Calculated properties

- zirconium titanium oxide (ZrTi₅O₃) in P31m: HSE theoretical energy band gap 0.00 eV
- Rh3 Sb1 in Pm3̄m: PBEsol+SOC (remark: without LO-TO splitting) highest Γ-point phonon frequency 234 cm-1
- Cd2 Mg2 S1 Te3 in Cm: GGA-PBEsol (remark: doubtful) ε(0) 9.5
- Al3 As2 P1 in Imm2: rev-vdW-DF2 hole effective mass mh* harmonically averaged over directions 0.276 m0